Computed values

PBEsol run on Rb3AgBr2 (rubidium silver bromide) [I4/mmm] finished: mean atomic volume = 41.7 Å3/atom